Calculations on YScCu2Sn2 (P3m1, #156) with r2SCAN yield an absorption of a small sphere in water (400 to 700 nm) of 14 μm²/μm³ and an absorption of a small sphere in water (700 to 1350 nm) of 2.8 μm²/μm³.

With r2SCAN, we obtain for AcPd3Au2 (P6/mmm, #191) an absorption of a small sphere in water (400 to 700 nm) of 17 μm²/μm³ and an absorption of a small sphere in water (700 to 1350 nm) of 4.2 μm²/μm³.

With r2SCAN, we obtain for Sc4SnCBi (Cmcm, #63) an absorption of a small sphere in water (400 to 700 nm) of 13 μm²/μm³ and an absorption of a small sphere in water (700 to 1350 nm) of 5.4 μm²/μm³.

With r2SCAN, we obtain for Y2HfN3 (Immm, #71) an absorption of a small sphere in water (400 to 700 nm) of 16 μm²/μm³ and an absorption of a small sphere in water (700 to 1350 nm) of 29 μm²/μm³.

Calculations on Ca7Sn3N2 (Cmmm) with r2SCAN yield an absorption of a small sphere in water (400 to 700 nm) of 12 μm²/μm³ and an absorption of a small sphere in water (700 to 1350 nm) of 3.9 μm²/μm³.

With r2SCAN, we obtain for Ca3PtAl3 (C2/m) an absorption of a small sphere in water (400 to 700 nm) of 30 μm²/μm³ and an absorption of a small sphere in water (700 to 1350 nm) of 5.0 μm²/μm³.

With r2SCAN, we obtain for BaPd2Ge2 (I4/mmm) an absorption of a small sphere in water (400 to 700 nm) of 31 μm²/μm³ and an absorption of a small sphere in water (700 to 1350 nm) of 7.6 μm²/μm³.

Calculations on LaPtZn3 (Cmcm, #63) with r2SCAN yield an absorption of a small sphere in water (400 to 700 nm) of 22 μm²/μm³ and an absorption of a small sphere in water (700 to 1350 nm) of 4.5 μm²/μm³.

With r2SCAN, we obtain for LiRhP (P4/nmm) an absorption of a small sphere in water (400 to 700 nm) of 14 μm²/μm³ and an absorption of a small sphere in water (700 to 1350 nm) of 12 μm²/μm³.

With r2SCAN+rVV10, we obtain for 1T-Nb2CS2 an absorption of a small sphere in water (400 to 700 nm) of 11 μm²/μm³ and an absorption of a small sphere in water (700 to 1350 nm) of 11 μm²/μm³.

Calculations on Sr2MgZn3In4 (P-4m2, #115) with r2SCAN yield an absorption of a small sphere in water (400 to 700 nm) of 16 μm²/μm³ and an absorption of a small sphere in water (700 to 1350 nm) of 6.9 μm²/μm³.

Calculations on Ce5Al (P6/mmm) with r2SCAN yield an absorption of a small sphere in water (400 to 700 nm) of 12 μm²/μm³ and an absorption of a small sphere in water (700 to 1350 nm) of 3.2 μm²/μm³.